formula	space group	theory	result
tetragonal Al4Ru3Ni	P4/mmm, #123	r²SCAN	v_F (rms) 5.07 10⁵ m/s; unscreened plasma frequency along a 4.99 eV; Drude plasma frequency for E ∥ b 4.99 eV; ω_p (E ∥ c) 4.97 eV
orthorhombic AlNiSc	Cmcm, #63	r²SCAN	v_F (rms) 3.78 10⁵ m/s